According to LDA, t-phase Hf0.5Zr0.5O2 (P42/nmc) with 3.12% Ca (cation-site basis) and 1.56% compensating O vacancies (O-site basis) (Zr16Hf15CaO63 SQS supercell, one configuration, matched to the polar phase's (111) plane at +2% biaxial strain, own lowest-energy orientation) (remark: not checked against measurements; the tetragonal cell is distorted, and is tetragonal only on average) has a shortest edge of the pseudocubic cell of 5.052 Å, a middle edge of the pseudocubic cell of 5.053 Å and a longest edge of the pseudocubic cell of 5.161 Å.
According to LAK on r²SCAN geometries, a Ga atom (neighbours O at 1.83, 1.85, 1.89 and 1.92 Å; nearest metal Zn at 2.93 Å; 4.14 Å from the defect) at an O vacancy (charge +1; the missing O was bonded to 1 Ga and 2 Zn; nearest metals Zn at 1.7 Å, Ga at 1.9 Å, Zn at 2.1 Å, Ga at 3.1 Å and Ga at 3.4 Å) in a-GaZnO (Ga:Zn = 1:1) (remark: a learned potential made the glass; this form is never the stable one in HSE06) has a net s spin on the atom (in its PAW sphere) of 0.003 electrons, a net p spin on the atom (in its PAW sphere) of 0.003 electrons and a net d spin on the atom (in its PAW sphere) of 0.001 electrons.
At the ωB97M-V/C-PCM//B3LYP-D4 with no outer waters level, C4H4NO2⁻ binding to [Ga(H2O)6]³⁺ in water (giving [Ga(C4H5NO2)(OH)(H2O)4]²⁺ + H2O) (ligand, in any protonation state: succinimidate) (remark: the same calculation in ωB97M-V/SMD missed its lab check) shows a log10 of the binding constant at 25 °C of 25.7.
At the r²SCAN on r²SCAN+rVV10 geometries level, a Pca2_1 Hf0.5Zr0.5O2 (001) slab in vacuum (6 cation layers) (polar axis c, Hf and Zr in alternate planes, 1×2 cell, with 2 × (OH⁻ added on the positive face and H⁺ added on the negative face), doped with 2 Gd for Hf and 1 O vacancy per 53 Å² cell, dopants in the outermost cation layer at the polarization's negative face) (remark: not checked against measurements; sensitive to the arrangement of H) shows a change on doping in the vacuum-level step (polarization's positive face minus polarization's negative face) of -0.44 eV.
At the r²SCAN+rVV10 level, a single Ru adatom on Cu(111) with Bi in a quarter of its top layer (remark: the adatom is metastable, as it's lower once it enters or rearranges the surface; functionals disagree on its spin; the added element's arrangement is assumed) shows a distance to the nearest Cu atom (at its lowest site) of 2.50 Å, a height above the clean surface's outermost atom (at its lowest site) of 0.93 Å, a Bader charge (at its lowest site) of -0.07 e and a magnitude of its Hirshfeld spin moment (at its lowest site) of 1.97 μB.
According to PBEsol, the Ir/TaC/Ir trilayer of fcc Ir(111) and rock-salt TaC(001), the TaC being 4 atomic planes thick (layers named in order from the bottom, domain matching 15:10:15 in surface cells, strain within 2.4%, close-packed rows offset in azimuth by 4° then 4° relative to the preceding layer, two leads crystallographically aligned) (remark: the same calculation in r2SCAN missed its lab check; an idealized interface) has a work of adhesion (between the lower Ir and the TaC) of 3.13 J/m² and a work of adhesion (between the TaC and the upper Ir) of 2.98 J/m².
According to LAK on r²SCAN geometries, an O atom (bonded to 2 In and 2 Zn at 1.98 to 2.15 Å) in amorphous 2:1:1 indium-gallium-zinc oxide (non-defective cell, melt-quench realization 2) (remark: such values missed their lab check; a learned potential made the glass) has a quadrupole coupling C_Q of ¹⁷O of -1.32 MHz.
At the RPBE//rev-vdW-DF2 level, an adsorbed layer of SiH3 on Si-terminated TaSi2(10-12) (simulation cell of 1.53 nm² in the surface plane) (remark: not checked against measurements; at best metastable in rev-vdW-DF2) shows a mean formation energy per adsorbate (6.5 per nm², against SiH4(g) and H2(g)) of -0.11 eV.
According to ωB97M-V//ωB97X-D3(BJ), gaseous RuHCl (name: chlorohydridoruthenium) (remark: a ground state's spin is unsure) has an electronic energy of the triplet relative to the quintet of -0.05 eV.
According to B2GP-PLYP-D3(BJ)//ωB97X-D3(BJ), the production of OH⁻ plus VO by dissociative attachment of a free electron to vapor-phase VO(OH) (remark: not checked against measurements) has a thermochemical threshold energy at 0 K of 2.72 eV.
According to HSE06, interstitial O in monoclinic HfO2 in P21/c (charge -1, spin 1/2, about C1 symmetry, nucleus: Hf with 7 O at 2.05 to 2.25 Å, 3.17 Å from the atom with the most spin) (remark: this charge is never the stable one; the isotropic part lacks core polarization) has a principal ¹⁷⁷Hf hyperfine value (smallest in size) of -10.1 MHz, a principal ¹⁷⁷Hf hyperfine value (middle in size) of -10.3 MHz and a principal ¹⁷⁷Hf hyperfine value (largest in size) of -11.3 MHz.
According to HSE06 + Boltzmann transport with a constant mean free path, CaCu2Ge2 in I4/mmm, No. 139 (r2SCAN-relaxed structure) (remark: not checked against measurements) has a transverse orbital magnetoresistance Δρ/ρ (averaged over three axes, with field times mean free path at 100 T nm) of 0.59 %, a transverse orbital magnetoresistance Δρ/ρ (averaged over three axes, with field times mean free path at 1000 T nm) of 21 %, a longitudinal orbital magnetoresistance Δρ/ρ (averaged over three axes, with field times mean free path at 100 T nm) of 0.20 % and a longitudinal orbital magnetoresistance Δρ/ρ (averaged over three axes, with field times mean free path at 1000 T nm) of 8.3 %.